First-principles data

Task: estimate the PBEsol result for WCo2 in C2/m.
Answer: bulk modulus 305 GPa

Task: estimate the MEAM (force field) result for MnFe$_{3}$ in Pmmn, No. 59.
Answer: bulk modulus 154 GPa

Task: estimate the LDA result for K$_{2}$CdSn in Cmcm, No. 63.
Answer: bulk modulus 19 GPa

Q: What does EAM (force field) give for CoPt3Ti3Al in C222?
A: The volume is 15 Å³ per atom.

Task: estimate the r²SCAN result for LaAgZn2 in Fm-3m.
Answer: lattice constant a 6.918 Å, density 7.574 g/cm³ and mean distance to the nearest neighbour 2.996 Å

Q: What does PET-OMAD-S+D3(BJ) (machine-learned potential) give for Mg$_{2}$LaZnP$_{3}$ in P6$_{3}$/mmc, No. 194?
A: The elastic constant C44 is 25.31 GPa, the Poisson's ratio (Hill average) is 0.307, the longitudinal speed of sound in a polycrystal is 5.365 km/s, the transverse speed of sound in a polycrystal is 2.832 km/s and the elastic Debye temperature is 339.4 K.

Q: What does PBEsol give for TiTa in Pmmn, No. 59?
A: The density is 11.11 g/cm³, the mean distance to the nearest neighbour is 2.791 Å, the lattice constant a is 3.307 Å, the lattice constant b is 4.459 Å, the lattice constant c is 9.277 Å and the mean distance from the Ta site to its first shell of neighbours is 2.943 Å.

Q: What does vdW-DF-cx give for FeInO4 in P21/c (remark: doubtful: it includes the strain energy of another functional's geometry)?
A: The formation energy is -1.4 eV per atom.

Q: What does BEEF-vdW give for FePd2PtNi4 in P2/m?
A: The net magnetic moment is 0.8 μB per atom.

Task: estimate the PBEsol result for Mg$_{4}$Sn$_{3}$GeN$_{8}$ in P1, No. 1.
Answer: hole mass (harmonic mean over directions) 0.460 m_e

Task: estimate the rev-vdW-DF2 result for B$_{5}$H$_{9}$ in I4mm, No. 107.
Answer: mean electron effective mass 1.08 electron masses

Q: What does LDA give for FeWP$_{2}$ in P-6m2, No. 187 (remark: doubtful: it includes the strain energy of another functional's geometry)?
A: The formation energy is -0.6 eV per atom.